Simulation summary

[BEEF-vdW on rescaled rev-vdW-DF2 geometries] boron atom adsorbed on the Co/Si termination of CoSi2(110), B at 1.2 at./nm², strongest binding site (remark: the same calculation in rev-vdW-DF2 missed its lab check on pure metals): adsorption energy for BH3(g) + * → B* + 3/2 H2(g) (negative if exothermic) = -0.07 eV
[rev-vdW-DF2] P_ad on the (110) face of Mo, P at 1.8 at./nm², strongest binding site (remark: this method missed its lab check on pure metals): adsorption energy for PH3(g) + * → P* + 3/2 H2(g) (negative if exothermic) = -2.46 eV
[rev-vdW-DF2] atomic N on the Si-terminated C49-TiSi2(021) surface, axes a < c < b, 1.2 N atoms/nm², most stable site (remark: this method missed its lab check on pure metals; the real surface would probably be partly covered by its own adatoms): adsorption energy for NH3(g) + * → N* + 3/2 H2(g) (negative if exothermic) = -0.48 eV
[rev-vdW-DF2//r2SCAN+rVV10] adsorbate-free InAs(110), reaction As2(g) → As2* (adsorption of a growth species), 1.57 nm² surface cell (remark: not checked against measurements; includes a rearrangement of the surface): energy of adsorption (negative when energetically favourable) = -1.13 eV
[rev-vdW-DF2] H_ad on the (100) face of W, H at 1.2 at./nm², strongest binding site (remark: this method missed its lab check on pure metals): dissociative adsorption energy of gaseous H2 per H atom (negative for exothermic adsorption) = -0.88 eV
[r2SCAN+rVV10] one Ne atom on free-standing monolayer h-BN with a triangular 16-atom hole (ten B and six N) whose 12 rim atoms are replaced by O, side-asymmetric relaxed defect, upper side defined by convention (remark: r2SCAN+rVV10 missed its lab check on the few such cases measured): E_ads in the upper-side physisorption well (negative = bound) = -0.055 eV
[ωB97M-V//r2SCAN+rVV10] clean Al-adatom AlN(000-1)-(2×2) surface, reaction InCH3(g) → InCH3* (adsorption of a growth species), 1.00 nm² surface cell (remark: not checked against measurements; the molecule splits as it adsorbs): energy of adsorption (negative when energetically favourable) = -3.90 eV
[r2SCAN+rVV10] N2 (one molecule) on pristine free-standing single-layer InSe (remark: r2SCAN+rVV10 missed its lab check on the few such cases measured): E_ads (physisorption, negative = bound) = -0.079 eV, E(in-pore minimum) − E(sheet) − E(free gas) = 2.36 eV
[HSE06-D3(BJ) on r2SCAN+rVV10 geometries] single helium atom on a pristine suspended single-layer 1H-MoSe2 membrane (remark: r2SCAN+rVV10 missed its lab check on the few such cases measured): E_ads (physisorption, negative = bound) = -0.026 eV, E(in-pore minimum) − E(sheet) − E(free gas) = 4.14 eV
[BEEF-vdW on rescaled rev-vdW-DF2 geometries] atomic Cl on the Rh(111) surface, 1.8 Cl atoms/nm², most stable site (remark: the same calculation in rev-vdW-DF2 missed its lab check on pure metals): adsorption energy of Cl referenced to gaseous HCl minus ½ H2, negative if exothermic = -1.09 eV
[HSE06-D3(BJ) on r2SCAN+rVV10 geometries] one O2 molecule on suspended single-layer hexagonal BN with a 10-atom vacancy of two fused hexagonal rings, each of the 8 rim atoms bearing one H, side-asymmetric relaxed defect, upper side defined by convention (remark: r2SCAN+rVV10 missed its lab check on the few such cases measured; the molecule can also react with the sheet): E_ads in the upper-side physisorption well (negative = bound) = -0.073 eV
[HSE06-D3(BJ) on r2SCAN+rVV10 geometries] one Ar atom on free-standing monolayer 1H-WSe2 with two Se vacancies, one in each face and as close as they can be (remark: r2SCAN+rVV10 missed its lab check on the few such cases measured): E_ads (physisorption, negative = bound) = -0.194 eV
[rev-vdW-DF2 on r2SCAN+rVV10 geometries] one Xe atom on free-standing graphene with a 16-atom hole (four rings, fused as in pyrene) whose 10 rim atoms are replaced by O (remark: r2SCAN+rVV10 missed its lab check on the few such cases measured): E_ads (physisorption, negative = bound) = -0.141 eV
[HSE06-D3(BJ) on r2SCAN+rVV10 geometries] one He atom on free-standing monolayer h-BN with a 13-atom hole (the three rings about one B) whose 9 rim atoms each carry one H (remark: r2SCAN+rVV10 missed its lab check on the few such cases measured): E_ads (physisorption, negative = bound) = -0.025 eV
[BEEF-vdW on rescaled rev-vdW-DF2 geometries] P_ad on the (100) face of Pd, P at 1.6 at./nm², strongest binding site (remark: the same calculation in rev-vdW-DF2 missed its lab check on pure metals): adsorption energy for PH3(g) + * → P* + 3/2 H2(g) (negative if exothermic) = -2.59 eV